Simulation summary

formula & space group & system & method & remark & result \\
\hline
the aqueous oxidation of the In-As bond of In(OH)2(H2O)-AsH2 (a cluster model of InAs) by H2O2 & - & no further explicit waters, etchant at 1 mol/L, multistep oxidation & DLPNO-CCSD(T)/CBS//B3LYP-D4 plus ωB97M-V/SMD solvation & this method missed its lab check; in ωB97M-V/SMD it lies below a neighboring minimum, so is no barrier from that side; includes the metal's uptake of water; the metal may hold too few waters & Gibbs energy of the second transition state relative to the separated reactants (2 H transfers, 25 °C) -225.5 kJ/mol \\
wurtzite GaN & P63mc & P on N's site next to interstitial N, charge +1, C1 symmetry, local vibrational mode: the highest of 6 found about its light atoms & HSE06 at r2SCAN's lattice & - & harmonic wavenumber 810 cm-1 \\
bare Ta(110) surface & - & C atom (in C3H9Si; bonded to 3 H and Si) of reacted SiMe3Cl (split into C3H9Si (on Ta) and Cl (on Ta)), surface concentration Γ = 0.81 nm⁻² & r2SCAN on r2SCAN+rVV10 geometries & other products may be lower & Bader charge of C (ground state) -0.74 e; Bader charge of C (with the core hole, counting its charge) -1.40 e; adsorbate's gain of Bader electrons with the core hole (which overstates the charge transfer) 0.58 \\
gas-phase dissociative ionization e⁻ + NbO(OH)(OiPr)2 → NbO(OiPr)2 + OH⁺ + 2 e⁻ & - & - & r2SCAN-D4//ωB97X-D3(BJ) & not checked against measurements & thermochemical threshold energy at 0 K 18.06 eV \\
amorphous InGaZnO4 with 6.9 OH per nm² & - & band of the bend of OH bonded to In and Zn (the lower in wavenumber of 2 such; one mode per cell) at the reacting site after the step O-H* + O-AlMe2* → (O)2AlMe* + CH4 (earlier: AlMe3 monomer binds at O-H and loses Me as CH4), 1.2 nm² cell & rev-vdW-DF2 & such values missed their lab check in r2SCAN+rVV10; one small patch, and a learned potential made the glass; the product may have lower forms; less sure, as it couples to atoms that were held & harmonic wavenumber 669 cm-1 \\
bare Rh(111) & - & C atom (bonded to H, 2 C and Ru; C-C 1.49 to 1.50 Å, C-Ru 2.16 Å) of intact adsorbed RuCp2, coverage 1.01 per nm² & r2SCAN on r2SCAN+rVV10 geometries & partly dissociated, with a bond stretched by over 18%; at best metastable, as a reacted form is lower & Bader charge of C (ground state) -0.11 e; Bader charge of C (with the core hole, counting its charge) -1.06 e; adsorbate's gain of Bader electrons with the core hole (which overstates the charge transfer) 0.90 \\
vitreous Si4O5N2 & - & reaction Si-O + H2 → Si-H + H-O of one molecule with one Si-O bond, breaking one 1.65 Å bond picked so that both TS and product lie low in energy, where the target Si bonds to 2 O and 2 N and the outgoing O has 2 bonds to Si meeting at 91° & rev-vdW-DF2 on r2SCAN+rVV10 geometries & not checked against measurements; a learned potential made the glass & energy of the molecule beside the bond before it reacts (relative to the free gas and the empty glass) 0.62 eV \\
ordered Hf0.5Zr0.5O2 & Pc, No. 7 & carbon–magnesium defect pair (C_{O}–Mg_{Hf}), ordered alloy, ground-state structure in each charge state & HSE06 & not checked against measurements & lowest principal value of the elastic dipole (positive if it expands the crystal) (charge -2, Fermi level at the valence band top) -3.5 eV; middle principal value of the elastic dipole (positive if it expands the crystal) (charge -2, Fermi level at the valence band top) 15.2 eV; highest principal value of the elastic dipole (positive if it expands the crystal) (charge -2, Fermi level at the valence band top) 20.1 eV \\
a-Ga-Zn-O (cation ratio Ga:Zn = 2:1) & - & Ga atom (neighbours O at 1.83, 1.85, 1.96 and 1.99 Å; nearest metal Zn at 2.68 Å; 2.74 Å from the defect) at an O vacancy (charge +2; the missing O was bonded to 3 Ga; nearest metals Ga at 2.7 Å, Ga at 2.7 Å, Ga at 3.3 Å, Zn at 3.3 Å and Ga at 3.3 Å) & r²SCAN & not checked against measurements; a learned potential made the glass; without the cell's charged background, about 0.2 eV higher per unit of positive charge; with the core hole its sign may differ & initial-state Ga 1s binding-energy shift (relative to its element's mean in the defect-free film) 0.57 eV; initial-state Ga 1s binding-energy shift (relative to the same atom without the defect) 0.49 eV \\
Cd-doped wurtzite ZnS with Cd on 4.17% of cation sites & - & zero stress, single Zn46Cd2S48 SQS, lowest-energy unconstrained switching path found, 48 f.u. reversed & PBEsol & not checked against measurements & switching barrier 78.5 meV per formula unit \\
pristine Ir(111) & - & band of the symmetric Mo-F stretch of F bonded to Mo (one mode per cell) at the reacting site after the step MoF6 → MoF5* + F*, 1.0 nm² surface cell & PBEsol & not checked against measurements; the product may have lower forms & infrared intensity (per cell, field normal to the surface) 81 km/mol \\
V_P near the interface of pseudomorphic In0.5Ga0.5As on InP(001) & - & 8.2 Å into the InP from interface 1, site bonded to 4 In & HISS & one site in one model; the same calculation in HSE06 missed its lab check & effective correlation energy U (charge 0) -0.17 eV \\